At the HSE06, as a correction to r2SCAN+rVV10 level, the (110) surface of Tl(SO4)F (space group C2/c) (remark: about 1.2 eV less on a face of like energy) shows an ionisation potential at the HSE06 level of 10.42 eV and a HSE06 electron affinity of the most stable surface of 6.81 eV.